In₃Al₂GaN₆ (C2/m) by LDA => hole conductivity effective mass (directional harmonic mean) 0.586 m0
Cu₆BrCl₅ (P31m) by PBE => hole conductivity effective mass (directional harmonic mean) 0.829 m0, CuCl–CuBr mixing energy (P63mc endmembers as reference) 1.922 meV/atom
SrCaPt₃O₈ (R3m) by PBE => hole conductivity effective mass (directional harmonic mean) 2.714 m0, Ca₂Pt₃O₈–Sr₂Pt₃O₈ mixing energy (R3̄m endmembers as reference) 4.939 meV/atom
Cs₃K₃ZnSe₄ (P6₃mc) by PBE (remark: doubtful) => hole conductivity effective mass (directional harmonic mean) 1.381 m0
RbAlHf₂S₅O (Amm2) by PBE => hole conductivity effective mass (directional harmonic mean) 0.883 m0
TiGeSi₂O₈ (C2) by AM05 => hole conductivity effective mass (directional harmonic mean) 2.551 m0
PbHgTe₂ (R3m), sheet, 1L by SCAN => hole conductivity effective mass (directional harmonic mean) 0.071 m0
ScAl₃O₆ (R3) by PBE (remark: doubtful) => hole conductivity effective mass (directional harmonic mean) 1.035 m0